Computed values

DFT (LDA) predicts that H2P2ZrO6 (P-3) has a computed electronic band gap of 4.53 eV.

DFT-HSE06 predicts that half-Heusler TiPtGe (F-43m) (at 5 GPa) has a computed smallest valence-to-conduction band gap at the same k-point of 2.663 eV.